Task: estimate the transition-state theory on r2SCAN+rVV10 (no better than guessing on published processes) result for the initial uptake of Mo(CO)6 after the inhibitor benzotriazole (100 Pa; a full layer wherever it stays) on clean Mo(110) vs. amorphous SiO$_{2}$ with 4.1 OH/nm² (under 10 Pa of precursor) (remark: this method missed its lab check on sticking probabilities; first steps on ideal surfaces, not a film's selectivity; one patch of a glass that a learned potential made; the slab has a lower form; this approach missed its lab check on selectivity; uptake on Mo(110) is rough; uptake on SiO2 may be too low).
Answer: log10 of the Mo(110)/SiO$_{2}$ uptake rate ratio at 150 °C 9.9 and log10 of the Mo(110)/SiO$_{2}$ uptake rate ratio at 250 °C 11.5